Calculated properties

A-type lanthana, Y_{La}-Zr_{La} complex, charge +1, on the O site with 4 La at 2.37 to 2.45 Å, atom: Y with 7 O at 2.27 to 2.67 Å, part of the defect by PBEsol ΔSCF on r2SCAN geometries (remark: such values missed their lab check, which had only other elements) => core-level Y 3d binding-energy shift (relative to Y on La's site at charge 0) -0.06 eV
clean (0001) surface of ruthenium, band of the umbrella of CH3 bonded to C (one mode per cell) at the reacting site before the step Et* → CH2=CH2* + H* (earlier: Et is adsorbed alone), computational cell 1.0 nm² in area by r2SCAN+rVV10 (remark: such values missed their lab check in r2SCAN+rVV10) => harmonic wavenumber 1377 cm-1, harmonic wavenumber with D in place of H 1075 cm-1
SiCl(CH3)3 + GeH4 → SiH(CH3)3 + GeH3Cl (gas-phase ligand exchange) by PBE0-D3(BJ)//ωB97X-D3(BJ) (remark: not checked against measurements) => reaction enthalpy at 298 K 48.8 kJ/mol
interstitial O near the Si(001)/Al2O3 interface, 1.9 Å into the Si from interface 2, the lower (001) face of Si against Al2O3, bonded to 2 Si at charge 0, bonded to 2 Si at charge -2, Fermi level at the VBM of Si, against O2 molecules by HISS (remark: one site in one model; its rebonding leaves an atom further out short of a bond; its depth differs with its charge; not checked against measurements) => formation energy (charge -1) -1.99 eV
gaseous c-C4H2F6, name: 1,1,2,2,3,3-hexafluorocyclobutane by binary-encounter-Bethe (BEB) theory on G0W0 levels//ωB97X-D3(BJ) (remark: not checked against measurements) => electron-impact ionization rate coefficient (Maxwellian electrons, kT = 2 eV) 4.2e-17 m³/s, electron-impact ionization rate coefficient (Maxwellian electrons, kT = 3 eV) 6.3e-16 m³/s, electron-impact ionization rate coefficient (Maxwellian electrons, kT = 5 eV) 7e-15 m³/s, electron-impact ionization rate coefficient (Maxwellian electrons, kT = 10 eV) 5.6e-14 m³/s
RhSi in Pnma, Cr migration by the vacancy mechanism, on Rh's site, paired with a vacancy of Rh, axes b < a < c by RPBE on r2SCAN geometries (remark: not checked against measurements; an upper bound; activation energies built on it missed their lab check) => migration barrier (along [010]) 2.66 eV, upper bound on the migration barrier (within the (001) plane) 2.82 eV, upper bound on the migration barrier (in all three dimensions) 3.16 eV, top of the highest hop in which the guest moves (above the lowest guest-vacancy pair) 2.07 eV
amorphous In-Ga-Zn oxide (In:Ga:Zn = 3:1:1), O atom (bonded to 2 In, 1 Ga and 1 Zn at 1.91 to 2.21 Å), defect-free, quenched sample 5 by r2SCAN (remark: such values missed their lab check; a learned potential made the glass) => quadrupole coupling C_Q of ¹⁷O 3.04 MHz, field-gradient asymmetry η 0.43
(111) face of bare nickel, ordered monolayer of the thiol C6HF5S (R-SH → RS* + ½ H2, R = pentafluorophenyl), Γ = 2.75 molecules nm⁻², 1/cell by rev-vdW-DF2 (remark: a lower structure may have been missed) => mean number of bonds to the surface 4 per molecule, bond length from the molecule's C to the surface's Ni 2.11 Å, mean bond length from the molecule's S to the surface's Ni 2.20 Å